Computed values

| compound | space group | functional | computed minimum direct band gap [eV] | mass per unit volume [g/cm^3] | decomposition energy ΔE_d (compound minus competing phases) [meV atom⁻¹] |
|---|---|---|---|---|---|
| Mg2Ti3O8 | C2/m | r2SCANh | 3.97 | 3.80 | 65 |